Simulation summary

Formula, Symmetry, Method, Result
intermetallic Sr2Ir3PtSn4, P-4m2, r²SCAN, states at the Fermi level per eV per atom of its element (Sr 4d) 0.51; states at the Fermi level per eV per atom of its element (Ir 5d) 0.77; states at the Fermi level per eV per atom of its element (Pt 5d) 0.48; states at the Fermi level per eV per atom of its element (Sn 5s) 0.058; states at the Fermi level per eV per atom of its element (Sn 5p) 0.50
Ba7Ga(BO3)6, R-3, r²SCAN, states at the Fermi level per eV per atom of its element (Ba 5d) 0.048; states at the Fermi level per eV per atom of its element (Ga 4s) 0.006; states at the Fermi level per eV per atom of its element (Ga 4p) 0.009; states at the Fermi level per eV per atom of its element (B 2p) 0.004; states at the Fermi level per eV per atom of its element (O 2p) 0.65
intermetallic Ca2ZnIn, P4/mmm, r²SCAN, states at the Fermi level per eV per atom of its element (Ca 3d) 0.46; states at the Fermi level per eV per atom of its element (Zn 3d) 0.006; states at the Fermi level per eV per atom of its element (In 5s) 0.044; states at the Fermi level per eV per atom of its element (In 5p) 0.64
Au3Ga2Bi2, C2/m, r²SCAN, states at the Fermi level per eV per atom of its element (Au 5d) 0.063; states at the Fermi level per eV per atom of its element (Ga 4s) 0.069; states at the Fermi level per eV per atom of its element (Ga 4p) 0.22; states at the Fermi level per eV per atom of its element (Bi 6s) 0.017; states at the Fermi level per eV per atom of its element (Bi 6p) 0.37
intermetallic Mg3In2Sn3, C2, r²SCAN, states at the Fermi level per eV per atom of its element (In 5s) 0.13; states at the Fermi level per eV per atom of its element (In 5p) 0.37; states at the Fermi level per eV per atom of its element (Sn 5s) 0.069; states at the Fermi level per eV per atom of its element (Sn 5p) 0.46
magnesium manganese aluminum oxide Mg30MnAlO32, P4/mmm, r2SCAN+U, states at the Fermi level per eV per atom of its element (Mn 3d) 1.24; states at the Fermi level per eV per atom of its element (Al 3p) 0.003; states at the Fermi level per eV per atom of its element (O 2p) 0.002
intermetallic Y3FeCo8, R-3m, r²SCAN, states at the Fermi level per eV per atom of its element (Y 4d) 0.46; states at the Fermi level per eV per atom of its element (Fe 3d) 0.36; states at the Fermi level per eV per atom of its element (Co 3d) 1.08
intermetallic Ba3PdPt, C2/m, r²SCAN, states at the Fermi level per eV per atom of its element (Ba 5d) 0.49; states at the Fermi level per eV per atom of its element (Pd 4d) 0.10; states at the Fermi level per eV per atom of its element (Pt 5d) 0.031
zirconium indium antimonide ZrIn2Sb, P4mm, r²SCAN, states at the Fermi level per eV per atom of its element (Zr 4d) 0.73; states at the Fermi level per eV per atom of its element (In 5s) 0.077; states at the Fermi level per eV per atom of its element (In 5p) 0.27; states at the Fermi level per eV per atom of its element (Sb 5s) 0.049; states at the Fermi level per eV per atom of its element (Sb 5p) 0.10
TlMo3Te3, P63/m, r2SCAN+rVV10, states at the Fermi level per eV per atom of its element (Tl 6s) 0.001; states at the Fermi level per eV per atom of its element (Tl 6p) 0.033; states at the Fermi level per eV per atom of its element (Mo 4d) 0.11; states at the Fermi level per eV per atom of its element (Te 5s) 0.002; states at the Fermi level per eV per atom of its element (Te 5p) 0.017
intermetallic Ca3Ni2Sn4, C2/m, r²SCAN, states at the Fermi level per eV per atom of its element (Ca 3d) 0.33; states at the Fermi level per eV per atom of its element (Ni 3d) 0.63; states at the Fermi level per eV per atom of its element (Sn 5s) 0.043; states at the Fermi level per eV per atom of its element (Sn 5p) 0.42
intermetallic Pd6Cu2Zn, Fmmm, r²SCAN, states at the Fermi level per eV per atom of its element (Pd 4d) 0.64; states at the Fermi level per eV per atom of its element (Cu 3d) 0.29; states at the Fermi level per eV per atom of its element (Zn 3d) 0.006